Calculated properties

crystal  symmetry  case  functional  remark  result
gas-phase reaction HfCpCl3 + Si(NH2)(OSiH3)3 → Hf(NH2)CpCl2 + SiCl(OSiH3)3  -  second reactant: a molecular model of an amino group on oxide; surface modeled: silicon oxynitride  CCSD(T)//ωB97X-D3(BJ)  not checked against measurements  ΔrH(298 K) 52.9 kJ/mol
free-standing (-101) slab of monoclinic (P21/c) ZrO2 with 8 cation layers  -  at +3% biaxial strain, bare  HSE06 on r2SCAN+rVV10 geometries  not checked against measurements  specific surface energy (mean of both faces, relative to the equally strained crystal) 1.20 J/m²; energy relative to the unstrained bulk monoclinic (P21/c) phase 437.1 meV per cation; E_rel of the parent bulk at equal strain (ref. unstrained bulk m-phase, P21/c) 85.8 meV per cation; absolute value of the vacuum-level discontinuity across the film 0.00 eV
bare Mo(110)  -  O atom (in CH2O; bonded to C, and to 2 Mo of the surface) of the adsorbed product of the step OMe* → H2C=O* + H* (earlier: OMe is adsorbed alone), coverage 0.89 per nm²  RPBE ΔSCF on r2SCAN+rVV10 geometries  the product may have lower forms  oxygen 1s electron binding energy below the Fermi level after calibration against a single experimental peak 531.26 eV
alpha-Ga2O3  R-3c  interstitial Cr, in the growth that favours it most, with chemical potentials relative to the elements of -1.13 eV for Cr  r2SCAN with HSE06 band edges  a lower state may be missing; not checked against measurements  energy of formation for net charge +2 with the electron chemical potential at the VBM -3.33 eV
Cu3P  P-3m1  r2SCAN structure  DFT (r2SCAN)  the lattice has imaginary phonons at 295 K in one or more functionals  average Fermi velocity 7.23 ×10⁵ m/s
regular Hf-O bond near the interface of monoclinic HfO2(001) on amorphous SiO2  -  0.3 Å into the monoclinic HfO2 from interface 1, total charge 0, reaction: Hf-O + H2O → Hf-OH + H-O  r2SCAN+rVV10  one path at one site in one model; not checked against measurements  energy of the reaction-path starting point relative to the neutral site and H2O at infinite separation -1.15 eV; transition-state energy, ETS, with the bare neutral site and H2O in the gas phase as the energy zero 0.34 eV; final-state energy, EFS, with the bare neutral site and H2O in the gas phase as the energy zero -0.53 eV
the aqueous cleavage of the Si-C bond of Si(OH)3-CH2Si(OH)3 (a cluster model of SiC or SiCO) by OH⁻  -  3 further explicit waters, etchant at 1 mol/L, associative path  PBE0-D3(BJ)/SMD//B3LYP-D4  this method missed its lab check  activation free energy at 25 °C (largest rise from the reactants or any earlier minimum) 107.1 kJ/mol; decadic logarithm of the Eyring–Polanyi rate per bond in s⁻¹ at 25 °C with etchant at 1 mol dm⁻³ -6.0
gaseous Ru(OAc)⁻  -  quintet, anion of: (acetato)ruthenium  r2SCAN-D4//ωB97X-D3(BJ)  the triplet is spin-contaminated, so the true gap may differ much  spin-state splitting E_triplet − E_quintet (no ZPE) 0.45 eV
antipolar orthorhombic (Pbca) ZrO2 with Y on 6.25% of the cation sites, Ti on 3.12% of the cation sites and compensating vacancies on 1.56% of the O sites  -  stress-free, one quasi-random Zr29Y2TiO63 cell  HSE06 on r2SCAN+rVV10 geometries  not checked against measurements  energy difference from the polar Pca2_1 phase, E − E(Pca2_1) -5.4 meV per formula unit
acid hydrolysis of the Si–C bond in the low-k organosilicate cluster model SiF3-CH3 by aqueous H3O⁺  -  6 further explicit waters, etchant at 1 mol/L, associative path  ωB97M-V/SMD//B3LYP-D4  this method missed its lab check; probably too high, as the hydronium must stay beside the bond  activation free energy at 25 °C (largest rise from the reactants or any earlier minimum) 156.8 kJ/mol; decadic logarithm of the Eyring–Polanyi rate per bond in s⁻¹ at 25 °C with etchant at 1 mol dm⁻³ -14.7; per-bond log_10(k_TST/L mol⁻¹ s⁻¹) at 25 °C in the dilute limit -14.7
N vacancy with added 2 F near the interface of Si3N4 on Si(001)  -  0.1 Å into the Si from interface 1  hybrid DFT (HSE06)  one site in one model; not checked against measurements  total binding energy with respect to 2 isolated F atoms (positive = stable), with the charge state held at +1 11.11 eV; total binding energy with respect to 2 isolated F atoms (positive = stable), with the charge state held at 0 10.74 eV; total binding energy with respect to 2 isolated F atoms (positive = stable), with the charge state held at -1 10.26 eV; binding energy (positive if bound) relative to 2 free F atoms (Fermi level at the VBM of Si) 11.11 eV; binding energy (positive if bound) relative to 2 free F atoms (Fermi level at mid-gap of Si) 10.91 eV; binding energy (positive if bound) relative to 2 free F atoms (Fermi level at the CBM of Si) 10.41 eV
gas-phase EI fragmentation LaBr2 + e⁻ → [LaBr]⁺ + Br + 2e⁻  -  -  CCSD(T)//ωB97X-D3(BJ)  not checked against measurements  0 K thermochemical threshold energy 10.22 eV